First-principles data

Gd2Ir12Sb7 (P-6) was studied in PBE+U, where its unit-cell edge length a equals 10.57 angstrom and its lattice parameter c equals 4.128 angstrom.
TiTaW6 (Pmmm) ((001)-plane biaxial strain: +1.6%) was studied in r²SCAN, where its unit-cell edge length a equals 3.233 angstrom, its cell length b equals 6.452 angstrom, its lattice parameter c equals 6.307 angstrom, its crystallographic density Dx equals 16.81 g/cm^3, its average nearest-neighbor distance ⟨dNN⟩ equals 2.766 angstrom and its shortest center-to-vertex distance in the W coordination polyhedron equals 2.756 angstrom.
MgSn2Zn3O6 (Pmm2) (pressurized to 6 GPa) was studied in PBE+D3(BJ), where its unit-cell edge length a equals 3.216 angstrom, its cell length b equals 10.87 angstrom, its lattice parameter c equals 4.450 angstrom, its crystallographic density Dx equals 5.912 g/cm^3, its average nearest-neighbor distance ⟨dNN⟩ equals 1.974 angstrom and its average of the 2 shortest interatomic distances from the Mg site equals 1.903 angstrom.
Within rev-vdW-DF2, ScGe2SbTe5 (P3m1) ((0001)-plane biaxial strain: -3%) is found to have a unit-cell edge length a of 4.088 angstrom, a lattice parameter c of 17.47 angstrom, a crystallographic density Dx of 6.239 g/cm^3, an average nearest-neighbor distance ⟨dNN⟩ of 2.901 angstrom, a shortest center-to-vertex distance in the Te coordination polyhedron of 2.862 angstrom and a largest Te–ligand distance in the first coordination shell of 3.254 angstrom.
MoSeO4 (P2/m) (pressurized to 7.5 GPa) was studied in PBEsol, where its unit-cell edge length a equals 4.542 angstrom, its cell length b equals 3.205 angstrom, its lattice parameter c equals 4.542 angstrom, its crystallographic density Dx equals 5.998 g/cm^3 and its average nearest-neighbor distance ⟨dNN⟩ equals 1.953 angstrom.
Within PBEsol, Ca3NiReSe7 (I4mm) (pressurized to 4.5 GPa) is found to have a unit-cell edge length a of 4.035 angstrom, a lattice parameter c of 30.87 angstrom, a crystallographic density Dx of 6.065 g/cm^3, an average nearest-neighbor distance ⟨dNN⟩ of 2.533 angstrom, a shortest center-to-vertex distance in the Re coordination polyhedron of 2.416 angstrom and a largest Re–ligand distance in the first coordination shell of 2.440 angstrom.
PtAu (R-3m) ((0001)-plane biaxial strain: +0.8%) was studied in PBEsol, where its unit-cell edge length a equals 2.840 angstrom, its lattice parameter c equals 13.92 angstrom, its crystallographic density Dx equals 20.09 g/cm^3, its average nearest-neighbor distance ⟨dNN⟩ equals 2.840 angstrom, its shortest center-to-vertex distance in the Au coordination polyhedron equals 2.840 angstrom and its largest Au–ligand distance in the first coordination shell equals 2.841 angstrom.
AgAl (P-6m2) (-2% biaxial strain in the (0001) plane) was studied in PBEsol, where its unit-cell edge length a equals 2.860 angstrom, its lattice parameter c equals 4.478 angstrom, its crystallographic density Dx equals 7.060 g/cm^3, its average nearest-neighbor distance ⟨dNN⟩ equals 2.782 angstrom, its shortest center-to-vertex distance in the Al coordination polyhedron equals 2.782 angstrom and its largest Al–ligand distance in the first coordination shell equals 2.860 angstrom.